{"compound": "layered hexagonal (held flat) AlN with Ga on 12.5% of the cation sites and Y on 12.5% of the cation sites", "system": "stress-free, one quasi-random Al36Ga6Y6N48 cell", "method": "DFT-LDA", "remark": "not checked against measurements", "energy difference from the wurtzite phase, E − E_wurtzite [meV per formula unit]": 204.6}